According to CCSD(T)//ωB97X-D3(BJ), the gas-phase DEA reaction HfOF2 + e⁻ → HfOF + F⁻ (remark: not checked against measurements) has a thermochemical threshold at 0 K of 3.00 eV.